alpha-quartz silicon(IV) oxide, Ag-on-Si substitution (Ag<sub>Si</sub>) by HSE06 => off-centre displacement of the Ag atom at charge -1 0.21 angstrom